Calculated properties

* atomic N adsorbed on amorphous SiO2 with 4.1 Si-CH3 per nm², coverage 0.69 per nm², reacted: CH3N (with CH3 from the surface, on Si): ωB97M-V//r2SCAN+rVV10 (remark: not checked against measurements; one small patch, and a learned potential made the glass; other products may be lower) ΔE_ads, reactive, from the gas phase (exothermic < 0) -3.57 eV
* wet-etch step in which aqueous HF₂⁻ breaks the Si-O bond of the SiO₂ cluster model Si(OH)₃-OSi(OH)₃, no further explicit waters, etchant at 1 mol/L, associative path: PBE0-D3(BJ)/SMD//B3LYP-D4 (remark: this method missed its lab check; with so few waters the separated reactants lie too high, so the etchant seems too reactive) overall free-energy barrier ΔG‡ (25 °C, largest climb from the reactants or any earlier minimum) 47.6 kJ/mol, log10 of the per-bond transition state theory rate in s⁻¹ at 25 °C in 1 M etchant 4.4
* the reaction cyclo[CH(SiCl3)CHCHCHCH]* → (Cp)* + SiCl3* on Si-terminated PtSi(011) (axes b < a < c): rev-vdW-DF2 (remark: this method missed its lab check; only an estimate, as no saddle converged) intrinsic activation energy of the surface step, from the adsorbed reactant 2.12 eV, apparent activation barrier, referenced to the gas-phase reactant -0.03 eV
* monoclinic hafnium(IV) oxide, Lu_Hf, M_tot = 2 μ_B at q = +1, M_tot = 1 μ_B at q = 0: HSE06 + one-dimensional multiphonon theory (remark: the same atoms are lower as another defect; the host also self-traps holes; from an extrapolated curve; near or past the s-wave limit, so it only shows fast capture; such values missed their lab check badly, and real capture can be far faster) hole-capture cross section of the 0 charge state at 300 K, direct multiphonon process 2.2e-16 cm², hole-capture cross section of the 0 charge state at 150 K, direct multiphonon process 3.8e-17 cm², hole-capture cross section of the 0 charge state at 450 K, direct multiphonon process 5.2e-16 cm², nonradiative hole capture coefficient at 300 K, direct multiphonon emission, for a centre initially in charge state 0 1.5e-09 cm³/s, activation energy of the hole capture cross section near 300 K for charge state 0 0.06 eV
* reactant complex of the gas-phase abstraction Pt(CH3)2(cod) + H → Pt(CH2)(CH3)(cod) + H2, doublet; cod: 1,5-cyclooctadiene: PBE0-D3(BJ)//ωB97X-D3(BJ) (remark: not checked against measurements) relative enthalpy at 298 K (vs. separated reactants) -92.3 kJ/mol
* gaseous Al(C5Me5)⁺, doublet, cation of: (pentamethylcyclopentadienyl)aluminium: ωB97X-D3(BJ) q_Hirshfeld(Al) 0.55 e, Hirshfeld charge on the pentamethylcyclopentadienyl ligand 0.45 e, integrated spin density on the Al atom (Hirshfeld partitioning) 0.85, Hirshfeld spin population on the pentamethylcyclopentadienyl ligand 0.15
* RuAl (CsCl structure) Σ3 (112)[1-10] STGB containing Sn substituted for Ru, solute coverage 2.29 atoms/nm²: LAK + Landauer transport (remark: the same calculation in r2SCAN missed its lab check on pure metals' clean boundaries; may not be converged) RA_doped − RA_clean 0.581 fΩ m², Sharvin-corrected specific resistance 1.28 fΩ m², mean electron reflection probability 63.6 %, Landauer conductance divided by cross-sectional area 0.4973 ×10¹⁵ S/m²
* AlN(10-10) with NH₂ and H coadsorbed one per site on all first-layer Al and N atoms respectively, band of the rock of CH3 bonded to C (mixed with the rock of CH3 bonded to N; the highest in wavenumber of 3 such; 3 modes per cell) at the reacting site after the step N-H* + Hf(NEtMe)4 → N-Hf(NEtMe)3* + HNEtMe, in-plane cell area of 0.9 nm²: r2SCAN+rVV10 (remark: noisy force constants; the product may have lower forms) position of the band's lowest-lying mode in the harmonic approximation 1059 cm-1, harmonic vibrational frequency of the band's highest mode 1101 cm-1